Computed values

The reaction Se-Se + H2S → Se-SH + H-Se of one molecule with one Se-Se bond in amorphous GeSe2 (at one 2.35 Å bond picked as typical, with the attacked Se bonded to 1 Se and 1 Ge, and the leaving Se to 1 Se and 1 Ge at an angle of 94° to the bond, in the product) was studied in r2SCAN+rVV10 (remark: a learned potential made the glass), where its distance from the attacked Se to the leaving Se equals 3.73 Å, its distance from the attacked Se to the molecule's S equals 2.19 Å, its distance from the molecule's S to the transferred H equals 3.09 Å and its distance from the leaving Se to the transferred H equals 1.48 Å.